Relaxed structures from a DFT study of SiMe3Cl adsorbed on Pt(111), with a quarter layer of O in fcc hollows (2×2)

They can include metastable forms and reference structures, such as a clean host or a free molecule. Learned potentials proposed many of the starting structures, and made any amorphous part.

A slab (C3ClH9O4Pt64Si), relaxed in r2SCAN+rVV10 with the first 32 atoms held:
82
Lattice="11.1024 0 0 -5.5512 9.615 0 0 0 29" pbc="T T F"
Pt 0 1.603 5
Pt 2.776 1.603 5
Pt 5.551 1.603 5
Pt 8.327 1.603 5
Pt -1.388 4.006 5
Pt 1.388 4.006 5
Pt 4.163 4.006 5
Pt 6.939 4.006 5
Pt -2.776 6.41 5
Pt 0 6.41 5
Pt 2.776 6.41 5
Pt 5.551 6.41 5
Pt -4.163 8.814 5
Pt -1.388 8.814 5
Pt 1.388 8.814 5
Pt 4.163 8.814 5
Pt 1.388 0.801 7.266
Pt 4.163 0.801 7.266
Pt 6.939 0.801 7.266
Pt 9.715 0.801 7.266
Pt 0 3.205 7.266
Pt 2.776 3.205 7.266
Pt 5.551 3.205 7.266
Pt 8.327 3.205 7.266
Pt -1.388 5.609 7.266
Pt 1.388 5.609 7.266
Pt 4.163 5.609 7.266
Pt 6.939 5.609 7.266
Pt -2.776 8.012 7.266
Pt 0 8.012 7.266
Pt 2.776 8.012 7.266
Pt 5.551 8.012 7.266
Pt -1.344 2.388 9.508
Pt 4.202 2.377 9.499
Pt -2.736 4.784 9.52
Pt 0.036 4.779 9.512
Pt 2.806 4.789 9.506
Pt 5.594 4.788 9.495
Pt -4.125 7.183 9.495
Pt 1.429 7.18 9.494
Pt -5.521 9.596 9.505
Pt -2.733 9.592 9.501
Pt 0.032 9.594 9.508
Pt 2.821 9.591 9.491
Pt 1.437 2.375 9.618
Pt 6.976 2.378 9.613
Pt -1.346 7.19 9.617
Pt 4.207 7.184 9.619
Pt 4.224 3.97 11.737
Pt -4.106 8.778 11.736
Pt 1.449 8.776 11.731
Pt 8.325 1.589 11.819
Pt -1.33 3.96 11.806
Pt 0.009 6.415 11.839
Pt 0.117 1.593 11.858
Pt 2.787 1.595 11.857
Pt 5.651 1.597 11.863
Pt 1.454 3.912 11.86
Pt 6.98 3.914 11.856
Pt -2.676 6.419 11.856
Pt 2.883 6.408 11.868
Pt 5.557 6.404 11.853
Pt -1.335 8.725 11.873
Pt 4.215 8.715 11.863
O 4.223 0.766 13.014
O 9.767 0.769 12.99
O 1.443 5.574 12.995
O 6.999 5.572 13
Cl -1.234 4.217 14.432
H 7.603 1.508 14.495
H 6.811 3 15.022
H -0.547 0.982 15.233
C 7.487 2.199 15.333
Si 9.117 2.865 15.904
C -0.685 1.569 16.142
H 7.011 1.652 16.154
H 0.272 2.018 16.416
H 10.118 0.89 16.946
H 8.21 4.766 17.19
C -2.173 3.969 17.386
H -1.223 4.428 17.664
H 8.57 3.387 18.239

A slab (C3ClH9O4Pt64Si), relaxed in r2SCAN+rVV10 with the first 32 atoms held:
82
Lattice="11.1024 0 0 -5.5512 9.615 0 0 0 29" pbc="T T F"
Pt 0 1.603 5
Pt 2.776 1.603 5
Pt 5.551 1.603 5
Pt 8.327 1.603 5
Pt -1.388 4.006 5
Pt 1.388 4.006 5
Pt 4.163 4.006 5
Pt 6.939 4.006 5
Pt -2.776 6.41 5
Pt 0 6.41 5
Pt 2.776 6.41 5
Pt 5.551 6.41 5
Pt -4.163 8.814 5
Pt -1.388 8.814 5
Pt 1.388 8.814 5
Pt 4.163 8.814 5
Pt 1.388 0.801 7.266
Pt 4.163 0.801 7.266
Pt 6.939 0.801 7.266
Pt 9.715 0.801 7.266
Pt 0 3.205 7.266
Pt 2.776 3.205 7.266
Pt 5.551 3.205 7.266
Pt 8.327 3.205 7.266
Pt -1.388 5.609 7.266
Pt 1.388 5.609 7.266
Pt 4.163 5.609 7.266
Pt 6.939 5.609 7.266
Pt -2.776 8.012 7.266
Pt 0 8.012 7.266
Pt 2.776 8.012 7.266
Pt 5.551 8.012 7.266
Pt -1.347 2.388 9.511
Pt 4.202 2.378 9.498
Pt -2.734 4.786 9.519
Pt 0.034 4.781 9.512
Pt 2.805 4.791 9.504
Pt 5.593 4.789 9.491
Pt -4.124 7.183 9.495
Pt 1.428 7.182 9.495
Pt -5.521 9.596 9.505
Pt -2.733 9.592 9.501
Pt 0.032 9.593 9.508
Pt 2.821 9.593 9.495
Pt 1.434 2.375 9.617
Pt 6.978 2.374 9.613
Pt -1.345 7.192 9.618
Pt 4.204 7.189 9.619
Pt 4.223 3.973 11.733
Pt -4.105 8.777 11.735
Pt 1.448 8.779 11.734
Pt 8.325 1.59 11.838
Pt 6.979 3.915 11.838
Pt -1.336 3.97 11.807
Pt 0.009 6.417 11.842
Pt 5.552 6.409 11.845
Pt 0.111 1.591 11.856
Pt 2.784 1.596 11.854
Pt 5.65 1.598 11.861
Pt 1.452 3.914 11.852
Pt -2.671 6.423 11.86
Pt 2.881 6.412 11.867
Pt -1.335 8.727 11.874
Pt 4.214 8.722 11.87
O 4.22 0.771 13.013
O 9.769 0.772 13.001
O 1.443 5.574 12.994
O 6.994 5.573 12.991
Cl -1.068 3.958 14.429
H 6.58 3.156 14.492
H 7.58 1.772 14.954
C 7.163 2.718 15.307
H 7.48 6.013 15.253
Si 8.489 3.865 15.899
H 6.476 2.5 16.131
C -3.186 5.606 16.166
H -2.359 6.248 16.473
H 7.155 5.631 16.95
H 9.771 2.173 17.161
C -1.714 3.173 17.371
H -0.873 3.808 17.657
H 8.708 3.106 18.225

A slab (C3ClH9O4Pt64Si), relaxed in r2SCAN+rVV10 with the first 32 atoms held:
82
Lattice="11.1024 0 0 -5.5512 9.615 0 0 0 29" pbc="T T F"
Pt 0 1.603 5
Pt 2.776 1.603 5
Pt 5.551 1.603 5
Pt 8.327 1.603 5
Pt -1.388 4.006 5
Pt 1.388 4.006 5
Pt 4.163 4.006 5
Pt 6.939 4.006 5
Pt -2.776 6.41 5
Pt 0 6.41 5
Pt 2.776 6.41 5
Pt 5.551 6.41 5
Pt -4.163 8.814 5
Pt -1.388 8.814 5
Pt 1.388 8.814 5
Pt 4.163 8.814 5
Pt 1.388 0.801 7.266
Pt 4.163 0.801 7.266
Pt 6.939 0.801 7.266
Pt 9.715 0.801 7.266
Pt 0 3.205 7.266
Pt 2.776 3.205 7.266
Pt 5.551 3.205 7.266
Pt 8.327 3.205 7.266
Pt -1.388 5.609 7.266
Pt 1.388 5.609 7.266
Pt 4.163 5.609 7.266
Pt 6.939 5.609 7.266
Pt -2.776 8.012 7.266
Pt 0 8.012 7.266
Pt 2.776 8.012 7.266
Pt 5.551 8.012 7.266
Pt -1.344 2.376 9.501
Pt 4.207 2.375 9.501
Pt -2.74 4.786 9.51
Pt 0.046 4.782 9.5
Pt 2.811 4.788 9.508
Pt 5.597 4.785 9.498
Pt -4.122 7.182 9.498
Pt 1.433 7.182 9.499
Pt -5.518 9.594 9.509
Pt -2.73 9.591 9.499
Pt 0.036 9.594 9.51
Pt 2.823 9.591 9.499
Pt 1.436 2.373 9.617
Pt 6.984 2.375 9.618
Pt -1.343 7.187 9.611
Pt 4.211 7.186 9.62
Pt -1.321 3.966 11.747
Pt 4.229 3.97 11.735
Pt -4.098 8.774 11.737
Pt 1.453 8.775 11.738
Pt 0.011 6.408 11.838
Pt 0.115 1.594 11.867
Pt 2.788 1.593 11.855
Pt 5.662 1.599 11.873
Pt 8.333 1.594 11.851
Pt 1.453 3.904 11.862
Pt 6.992 3.909 11.863
Pt -2.665 6.411 11.861
Pt 2.892 6.41 11.87
Pt 5.562 6.405 11.854
Pt -1.33 8.72 11.865
Pt 4.221 8.72 11.873
O 4.226 0.763 13.004
O 9.775 0.77 13.003
O 1.45 5.569 12.99
O 7.004 5.571 12.999
H -0.952 4.033 13.959
H 8.545 4.303 14.696
C -1.521 4.033 14.911
Cl -0.869 7.132 15.153
H -1.495 3.01 15.296
H 1.608 4.884 15.34
Si -0.715 5.255 16.062
C 1.086 4.882 16.299
H 1.211 3.897 16.756
H 1.562 5.621 16.947
H -2.683 5.624 17.509
C -1.636 5.364 17.673
H -1.601 4.405 18.196
H -1.196 6.122 18.324

A slab (C3ClH9O4Pt64Si), relaxed in r2SCAN+rVV10 with the first 32 atoms held:
82
Lattice="11.1024 0 0 -5.5512 9.615 0 0 0 29" pbc="T T F"
Pt 0 1.603 5
Pt 2.776 1.603 5
Pt 5.551 1.603 5
Pt 8.327 1.603 5
Pt -1.388 4.006 5
Pt 1.388 4.006 5
Pt 4.163 4.006 5
Pt 6.939 4.006 5
Pt -2.776 6.41 5
Pt 0 6.41 5
Pt 2.776 6.41 5
Pt 5.551 6.41 5
Pt -4.163 8.814 5
Pt -1.388 8.814 5
Pt 1.388 8.814 5
Pt 4.163 8.814 5
Pt 1.388 0.801 7.266
Pt 4.163 0.801 7.266
Pt 6.939 0.801 7.266
Pt 9.715 0.801 7.266
Pt 0 3.205 7.266
Pt 2.776 3.205 7.266
Pt 5.551 3.205 7.266
Pt 8.327 3.205 7.266
Pt -1.388 5.609 7.266
Pt 1.388 5.609 7.266
Pt 4.163 5.609 7.266
Pt 6.939 5.609 7.266
Pt -2.776 8.012 7.266
Pt 0 8.012 7.266
Pt 2.776 8.012 7.266
Pt 5.551 8.012 7.266
Pt -1.351 2.401 9.518
Pt 4.199 2.381 9.498
Pt -2.737 4.787 9.524
Pt 0.03 4.783 9.517
Pt 2.802 4.787 9.502
Pt 5.589 4.784 9.49
Pt -4.126 7.185 9.49
Pt 1.423 7.183 9.49
Pt -5.52 9.605 9.483
Pt -2.732 9.598 9.498
Pt 0.028 9.599 9.506
Pt 2.812 9.604 9.476
Pt 1.438 2.386 9.636
Pt 6.963 2.388 9.637
Pt -1.35 7.195 9.623
Pt 4.201 7.176 9.614
Pt 4.214 3.975 11.746
Pt -4.11 8.786 11.727
Pt 1.446 8.787 11.729
Pt 0.115 1.59 11.807
Pt 8.303 1.593 11.801
Pt -1.335 3.977 11.819
Pt 0.015 6.429 11.841
Pt 5.555 6.396 11.834
Pt 4.214 8.72 11.762
Pt 2.796 1.602 11.86
Pt 5.629 1.603 11.875
Pt 1.452 3.93 11.871
Pt 6.964 3.935 11.864
Pt -2.688 6.433 11.858
Pt 2.872 6.407 11.856
Pt -1.341 8.732 11.876
O 4.214 0.765 13.032
O 1.452 5.59 13.003
O 6.982 5.593 13.005
O 9.775 0.707 13.163
Cl -1.331 4.114 14.121
H 3.365 7.709 14.691
H 5.136 7.716 14.678
Si 9.792 0.416 14.86
H 7.358 0.649 15.029
H 1.123 0.676 14.995
C 4.252 8.188 15.115
H 0.321 2.233 15.265
H 8.147 2.215 15.288
C 8.212 1.147 15.499
C 0.27 1.164 15.477
H 4.262 7.978 16.19
H 0.368 1.016 16.555
H 8.128 0.999 16.579

A slab (C3ClH9O4Pt64Si), relaxed in r2SCAN+rVV10 with the first 32 atoms held:
82
Lattice="11.1024 0 0 -5.5512 9.615 0 0 0 29" pbc="T T F"
Pt 0 1.603 5
Pt 2.776 1.603 5
Pt 5.551 1.603 5
Pt 8.327 1.603 5
Pt -1.388 4.006 5
Pt 1.388 4.006 5
Pt 4.163 4.006 5
Pt 6.939 4.006 5
Pt -2.776 6.41 5
Pt 0 6.41 5
Pt 2.776 6.41 5
Pt 5.551 6.41 5
Pt -4.163 8.814 5
Pt -1.388 8.814 5
Pt 1.388 8.814 5
Pt 4.163 8.814 5
Pt 1.388 0.801 7.266
Pt 4.163 0.801 7.266
Pt 6.939 0.801 7.266
Pt 9.715 0.801 7.266
Pt 0 3.205 7.266
Pt 2.776 3.205 7.266
Pt 5.551 3.205 7.266
Pt 8.327 3.205 7.266
Pt -1.388 5.609 7.266
Pt 1.388 5.609 7.266
Pt 4.163 5.609 7.266
Pt 6.939 5.609 7.266
Pt -2.776 8.012 7.266
Pt 0 8.012 7.266
Pt 2.776 8.012 7.266
Pt 5.551 8.012 7.266
Pt -1.352 2.381 9.498
Pt 4.2 2.401 9.519
Pt -2.75 4.787 9.502
Pt 0.038 4.784 9.49
Pt 2.814 4.787 9.524
Pt 5.581 4.783 9.517
Pt -4.128 7.183 9.49
Pt 1.425 7.185 9.49
Pt -5.524 9.599 9.506
Pt -2.739 9.604 9.477
Pt 0.031 9.605 9.483
Pt 2.819 9.598 9.498
Pt 1.412 2.388 9.637
Pt 6.989 2.386 9.636
Pt -1.351 7.176 9.614
Pt 4.201 7.195 9.623
Pt -1.338 3.975 11.746
Pt -4.106 8.787 11.729
Pt 1.441 8.786 11.727
Pt 2.752 1.594 11.8
Pt 5.666 1.59 11.807
Pt 4.215 3.977 11.819
Pt 0.003 6.397 11.834
Pt 5.566 6.429 11.841
Pt -1.338 8.72 11.762
Pt 0.078 1.604 11.874
Pt 8.347 1.602 11.861
Pt 1.412 3.935 11.864
Pt 7.002 3.93 11.871
Pt -2.679 6.407 11.856
Pt 2.863 6.433 11.858
Pt 4.21 8.732 11.876
O 9.765 0.765 13.032
O 1.43 5.594 13.005
O 7.003 5.59 13.004
O 4.224 0.708 13.162
Cl 4.217 4.115 14.121
H -2.18 7.709 14.691
H -0.409 7.724 14.68
Si 4.238 0.42 14.86
H 1.804 0.644 15.022
H 6.671 0.679 15.004
C -1.296 8.192 15.116
H 2.586 2.214 15.279
H 5.869 2.239 15.263
C 2.655 1.147 15.493
C 5.816 1.171 15.479
H -1.287 7.981 16.19
H 2.568 1.002 16.573
H 5.912 1.029 16.559

A slab (C3ClH9O4Pt64Si), relaxed in rev-vdW-DF2 with the first 32 atoms held:
82
Lattice="11.1835 0 0 -5.5917 9.6852 0 0 0 29.2117" pbc="T T F"
Pt 0 1.615 5.037
Pt 2.796 1.615 5.037
Pt 5.591 1.615 5.037
Pt 8.388 1.615 5.037
Pt -1.398 4.035 5.037
Pt 1.398 4.035 5.037
Pt 4.193 4.035 5.037
Pt 6.99 4.035 5.037
Pt -2.796 6.457 5.037
Pt 0 6.457 5.037
Pt 2.796 6.457 5.037
Pt 5.592 6.457 5.037
Pt -4.193 8.878 5.037
Pt -1.398 8.878 5.037
Pt 1.398 8.878 5.037
Pt 4.193 8.878 5.037
Pt 1.398 0.807 7.319
Pt 4.193 0.807 7.319
Pt 6.99 0.807 7.319
Pt 9.786 0.807 7.319
Pt 0 3.228 7.319
Pt 2.796 3.228 7.319
Pt 5.592 3.228 7.319
Pt 8.388 3.228 7.319
Pt -1.398 5.65 7.319
Pt 1.398 5.65 7.319
Pt 4.193 5.65 7.319
Pt 6.99 5.65 7.319
Pt -2.796 8.07 7.319
Pt 0 8.07 7.319
Pt 2.796 8.07 7.319
Pt 5.592 8.07 7.319
Pt -1.364 2.397 9.56
Pt 4.223 2.398 9.561
Pt -2.77 4.829 9.575
Pt 0.038 4.827 9.561
Pt 2.818 4.83 9.572
Pt 5.625 4.827 9.566
Pt -4.162 7.242 9.568
Pt 1.431 7.252 9.579
Pt -5.57 9.672 9.572
Pt -2.761 9.67 9.562
Pt 0.033 9.666 9.586
Pt 2.823 9.66 9.578
Pt 1.433 2.402 9.687
Pt 7.022 2.407 9.681
Pt -1.368 7.243 9.685
Pt 4.232 7.241 9.687
Pt -1.348 4.006 11.811
Pt 4.242 4.007 11.815
Pt -4.146 8.852 11.815
Pt 0.099 1.623 11.944
Pt 2.793 1.617 11.934
Pt 5.679 1.629 11.932
Pt 8.387 1.628 11.909
Pt 1.441 3.95 11.947
Pt 7.031 3.959 11.943
Pt -0.011 6.451 11.918
Pt 2.895 6.453 11.938
Pt 5.592 6.455 11.938
Pt -1.367 8.795 11.933
Pt 4.247 8.79 11.939
Pt 1.454 8.858 11.891
Pt -2.706 6.461 11.951
O 4.245 0.779 13.096
O 9.833 0.782 13.089
O 1.443 5.623 13.09
O 7.038 5.621 13.11
Cl 1.241 8.62 14.547
H 7.902 2.285 14.619
H 6.237 2.181 15.246
H 9.965 0.075 15.336
C 7.296 2.019 15.499
Si 7.604 0.267 16.046
H 7.566 2.71 16.315
C 3.812 9.525 16.252
H 3.94 8.456 16.477
H 9.838 0.42 17.082
H 5.51 0.011 17.358
C 0.985 9.505 17.542
H 1.105 8.446 17.81
H 6.891 0.429 18.404

A slab (C3ClH9O4Pt64Si), relaxed in vdW-DF2 with the first 32 atoms held:
82
Lattice="11.6431 0 0 -5.8215 10.0832 0 0 0 30.4123" pbc="T T F"
Pt 0 1.681 5.244
Pt 2.911 1.681 5.244
Pt 5.821 1.681 5.244
Pt 8.732 1.681 5.244
Pt -1.456 4.201 5.244
Pt 1.456 4.201 5.244
Pt 4.366 4.201 5.244
Pt 7.277 4.201 5.244
Pt -2.911 6.722 5.244
Pt 0 6.722 5.244
Pt 2.911 6.722 5.244
Pt 5.821 6.722 5.244
Pt -4.366 9.243 5.244
Pt -1.456 9.243 5.244
Pt 1.456 9.243 5.244
Pt 4.366 9.243 5.244
Pt 1.456 0.84 7.62
Pt 4.366 0.84 7.62
Pt 7.277 0.84 7.62
Pt 10.188 0.84 7.62
Pt 0 3.361 7.62
Pt 2.911 3.361 7.62
Pt 5.821 3.361 7.62
Pt 8.732 3.361 7.62
Pt -1.456 5.882 7.62
Pt 1.456 5.882 7.62
Pt 4.366 5.882 7.62
Pt 7.277 5.882 7.62
Pt -2.911 8.402 7.62
Pt 0 8.402 7.62
Pt 2.911 8.402 7.62
Pt 5.821 8.402 7.62
Pt -1.408 2.488 9.952
Pt 4.408 2.488 9.957
Pt -2.876 5.024 9.973
Pt 0.053 5.022 9.955
Pt 2.942 5.024 9.972
Pt 5.87 5.021 9.96
Pt -4.322 7.532 9.961
Pt 1.5 7.538 9.966
Pt -5.789 10.067 9.97
Pt -2.86 10.064 9.957
Pt 0.038 10.062 9.979
Pt 2.955 10.056 9.96
Pt 1.508 2.495 10.076
Pt 7.322 2.502 10.069
Pt -1.411 7.533 10.075
Pt 4.421 7.528 10.074
Pt -1.377 4.158 12.289
Pt 4.441 4.158 12.294
Pt -4.292 9.204 12.293
Pt 1.54 9.204 12.331
Pt 8.719 1.699 12.421
Pt -0.02 6.729 12.448
Pt 0.161 1.698 12.477
Pt 2.898 1.693 12.465
Pt 5.973 1.7 12.467
Pt 1.524 4.065 12.48
Pt 7.344 4.071 12.477
Pt -2.761 6.734 12.482
Pt 3.07 6.729 12.473
Pt 5.811 6.728 12.47
Pt -1.395 9.106 12.465
Pt 4.442 9.1 12.459
O 4.443 0.799 13.526
O 10.254 0.802 13.512
O 1.524 5.847 13.523
O 7.35 5.841 13.545
H 8.637 2.095 15.361
Cl 1.31 9.024 15.397
H 4.683 9.71 15.705
C 8.162 1.893 16.323
H 7.115 2.202 16.259
C 4.252 9.516 16.689
Si 8.313 0.08 16.794
H 4.289 8.441 16.879
H 8.655 2.515 17.078
H 4.877 10.015 17.437
H 6.489 0.058 18.496
C 1.709 9.816 18.471
H 1.739 8.751 18.71
H 8.073 0.272 19.255

A slab (C3ClH9O4Pt64Si), relaxed in rev-vdW-DF2 with the first 32 atoms held:
82
Lattice="11.1835 0 0 -5.5917 9.6852 0 0 0 29.2117" pbc="T T F"
Pt 0 1.615 5.037
Pt 2.796 1.615 5.037
Pt 5.591 1.615 5.037
Pt 8.388 1.615 5.037
Pt -1.398 4.035 5.037
Pt 1.398 4.035 5.037
Pt 4.193 4.035 5.037
Pt 6.99 4.035 5.037
Pt -2.796 6.457 5.037
Pt 0 6.457 5.037
Pt 2.796 6.457 5.037
Pt 5.592 6.457 5.037
Pt -4.193 8.878 5.037
Pt -1.398 8.878 5.037
Pt 1.398 8.878 5.037
Pt 4.193 8.878 5.037
Pt 1.398 0.807 7.319
Pt 4.193 0.807 7.319
Pt 6.99 0.807 7.319
Pt 9.786 0.807 7.319
Pt 0 3.228 7.319
Pt 2.796 3.228 7.319
Pt 5.592 3.228 7.319
Pt 8.388 3.228 7.319
Pt -1.398 5.65 7.319
Pt 1.398 5.65 7.319
Pt 4.193 5.65 7.319
Pt 6.99 5.65 7.319
Pt -2.796 8.07 7.319
Pt 0 8.07 7.319
Pt 2.796 8.07 7.319
Pt 5.592 8.07 7.319
Pt -2.765 9.677 9.545
Pt -1.369 2.402 9.566
Pt 4.224 2.422 9.587
Pt -2.776 4.827 9.57
Pt 0.032 4.824 9.558
Pt 2.828 4.826 9.591
Pt 5.616 4.823 9.585
Pt -4.165 7.239 9.558
Pt 1.428 7.241 9.557
Pt -5.571 9.673 9.574
Pt 0.024 9.678 9.552
Pt 2.833 9.672 9.565
Pt 1.414 2.409 9.699
Pt 7.032 2.406 9.7
Pt -1.367 7.234 9.683
Pt 4.224 7.252 9.69
Pt -1.356 4.009 11.825
Pt -4.143 8.856 11.809
Pt 1.442 8.855 11.807
Pt 2.77 1.605 11.88
Pt 5.694 1.601 11.889
Pt 8.4 1.617 11.941
Pt 1.417 3.967 11.941
Pt 4.239 4.006 11.902
Pt 7.045 3.962 11.949
Pt -0.004 6.448 11.917
Pt -2.707 6.459 11.938
Pt 2.875 6.482 11.935
Pt 5.6 6.48 11.921
Pt -1.355 8.793 11.851
Pt 0.072 1.619 11.954
Pt 4.233 8.801 11.956
O 9.83 0.774 13.126
O 1.436 5.636 13.099
O 7.046 5.632 13.098
O 4.255 0.705 13.281
Cl 4.242 4.157 14.217
H -2.197 7.777 14.847
H -0.412 7.791 14.831
Si 4.27 0.429 14.998
H 1.817 0.683 15.164
H 6.72 0.722 15.152
C -1.305 8.265 15.269
H 2.633 2.253 15.42
H 5.881 2.279 15.407
C 2.685 1.176 15.632
C 5.846 1.202 15.622
H -1.294 8.063 16.353
H 2.607 1.031 16.722
H 5.93 1.061 16.712

A slab (C3ClH9O4Pt64Si), relaxed in vdW-DF2 with the first 32 atoms held:
82
Lattice="11.6431 0 0 -5.8215 10.0832 0 0 0 30.4123" pbc="T T F"
Pt 0 1.681 5.244
Pt 2.911 1.681 5.244
Pt 5.821 1.681 5.244
Pt 8.732 1.681 5.244
Pt -1.456 4.201 5.244
Pt 1.456 4.201 5.244
Pt 4.366 4.201 5.244
Pt 7.277 4.201 5.244
Pt -2.911 6.722 5.244
Pt 0 6.722 5.244
Pt 2.911 6.722 5.244
Pt 5.821 6.722 5.244
Pt -4.366 9.243 5.244
Pt -1.456 9.243 5.244
Pt 1.456 9.243 5.244
Pt 4.366 9.243 5.244
Pt 1.456 0.84 7.62
Pt 4.366 0.84 7.62
Pt 7.277 0.84 7.62
Pt 10.188 0.84 7.62
Pt 0 3.361 7.62
Pt 2.911 3.361 7.62
Pt 5.821 3.361 7.62
Pt 8.732 3.361 7.62
Pt -1.456 5.882 7.62
Pt 1.456 5.882 7.62
Pt 4.366 5.882 7.62
Pt 7.277 5.882 7.62
Pt -2.911 8.402 7.62
Pt 0 8.402 7.62
Pt 2.911 8.402 7.62
Pt 5.821 8.402 7.62
Pt 0.043 5.016 9.945
Pt -4.335 7.523 9.944
Pt 1.498 7.526 9.943
Pt -2.874 10.077 9.927
Pt 0.031 10.078 9.936
Pt -1.421 2.496 9.956
Pt 4.405 2.532 9.994
Pt -2.892 5.018 9.961
Pt 2.953 5.021 9.993
Pt 5.847 5.016 9.986
Pt -5.8 10.069 9.967
Pt 2.961 10.068 9.956
Pt 1.483 2.5 10.099
Pt 7.326 2.494 10.104
Pt -1.415 7.53 10.074
Pt 4.406 7.549 10.082
Pt -1.401 4.166 12.303
Pt -1.399 9.121 12.328
Pt -4.308 9.209 12.278
Pt 1.523 9.204 12.275
Pt 2.871 1.667 12.382
Pt 5.968 1.66 12.399
Pt 4.433 4.163 12.417
Pt -0.022 6.72 12.425
Pt 5.816 6.765 12.442
Pt 0.115 1.694 12.484
Pt 8.731 1.692 12.47
Pt 1.487 4.086 12.46
Pt 7.348 4.078 12.478
Pt -2.778 6.736 12.453
Pt 3.035 6.766 12.461
Pt 4.421 9.123 12.498
O 1.501 5.86 13.526
O 7.353 5.856 13.527
O 10.246 0.806 13.577
O 4.44 0.704 13.779
Cl 4.427 4.352 14.803
Si 4.439 0.474 15.513
H -2.273 8.21 15.455
H -0.501 8.205 15.454
H 1.978 0.759 15.721
H 6.899 0.762 15.729
H 2.801 2.318 15.923
H 6.072 2.319 15.929
C -1.386 8.704 15.86
C 2.853 1.253 16.154
C 6.022 1.254 16.16
H -1.386 8.548 16.944
H 2.796 1.136 17.242
H 6.076 1.136 17.247
